DFT results

Within r2SCAN, the IrLi$_{4}$O$_{4}$(101) surface (I4/m) (9.8 Å slab) (remark: not the ground state) is found to have an EA of 3.29 eV. The point defect V$_\text{Br}$[0] in a sheet of ScOBr (24-atom host supercell) was studied in r2SCAN (remark: doubtful), where its EA equals 3.76 eV. the AgLaCaTe$_{3}$(010) surface (P2$_{1}$/m) (8.7 Å slab) was studied in PBEsol, where its EA equals 3.74 eV. Within LDA, a freestanding sheet of CoSI (C2/m) (1 layer thick) is found to have an EA of 4.75 eV. Within PBEsol, a freestanding sheet of AlGeTe$_{3}$ is found to have an EA of 4.04 eV. Within optB88-vdW, the (11-20) surface of ScAlN2 (P3m1) (5.0 Å film) is found to have an EA of 2.40 eV. The (100) surface of CaAg2SiSe4 (I222) (10.6 Å film) was studied in r2SCAN, where its EA equals 4.44 eV. the ordered In$_{0.4}$Al$_{0.6}$N(100) surface (C2) (14.6 Å slab) was studied in PBEsol, where its EA equals 3.51 eV. Within TASK, the ordered Ga$_{0.5}$Al$_{0.5}$P(001) surface (P2/m) (6.5 Å slab) is found to have an EA of 2.55 eV. A freestanding sheet of ordered InSe$_{0.5}$S$_{0.5}$ (Imm2) (1 layer thick) was studied in mTASK, where its EA equals 3.47 eV. A slab cut parallel to the (001) plane of HgKSe (film thickness ~7 Å, plane indexed on the ordered lattice, Cs replacing the outermost K atoms) was studied in optB88-vdW, where its EA equals 1.08 eV. Within r2SCAN, the point defect Cd$_\text{Cu}$ in a sheet of CuC$_{4}$N$_{2}$H$_{4}$Cl$_{2}$ (site fraction 1/4) is found to have an EA of 4.85 eV.